DFT results

cubic C12Zr (Fm-3m); GGA-PBEsol; crystallographic density D_x 4.308 g cm⁻³; mean nearest-neighbour (NN) spacing 1.546 angstrom; unit-cell parameter a 7.133 angstrom; mean distance d_avg of the 5 nearest atoms from the C site 1.726 angstrom
tetragonal HfMoO8Zr2 (P-4m2); SevenNet-0 (machine-learned potential); B_0 171 GPa
hexagonal MoS4Ti (P-6m2), lattice parameters set to ZrMoS4 values; PBE+D3(BJ) (remark: doubtful); DOS within ~0.2 eV of E_F 0.247 states/eV per atom
Sc2Sb2Se3Te3 (Cm), at 4.5 GPa; r²SCAN; computed direct band gap 0.429 eV
In4B2P5As (Pm); GGA-PBE; ΔE_f 0.00 eV/atom
LaNbS4 (Cm); PBE+D3(BJ); unit-cell parameter a 11.51 angstrom; cell parameter along the b axis 3.603 angstrom; lattice parameter c 6.704 angstrom; crystallographic density D_x 4.424 g cm⁻³; mean nearest-neighbour (NN) spacing 2.502 angstrom; conventional unit cell angle β 103.4 deg
hübnerite (MnO4W), FM; GGA-PBEsol; magnetization M 0.83 Bohr magnetons per atom
monoclinic C3GeSi3Sn (Pm); PBE+D3(BJ); computed band gap 0.00 eV
monoclinic MoSi4W (P2); PET-OMat-S (machine-learned potential); B_0 205 GPa
Cs2LiInCl6 (P4/mmm), -1.6% biaxial strain in the (001) plane; GGA-PBEsol; (001) out-of-plane strain 1.540 %
monoclinic B3In2N5 (C2); DFT-LDA (remark: doubtful: it relaxed to a cell whose proportions differ from the given one's by over 8%); hole effective mass m_h* harmonically averaged over directions 1.216 m_e
B2 AlSc; SCAN; DOS within ~0.2 eV of E_F 0.378 states/eV per atom; mean magnitude of the group velocity on the Fermi surface 4.892 10⁵ m/s
hexagonal AsI2KSr2 (P-6m2); GGA-PBEsol; elastic modulus C13 11.68 GPa; elastic modulus C33 46.87 GPa; elastic modulus C44 13.63 GPa
orthorhombic GeO4Sn (Cmmm); GW (G0W0@PBEsol); computed direct band gap 2.673 eV
zinc-blende AlN; HSE06@PBE; computed band gap 4.59 eV [lab value: band gap 5.34 eV (zincblende)]
hexagonal SiSn (P-6m2); MACE-MPA-0 (machine-learned potential); atomic volume 27.6 Å³ per atom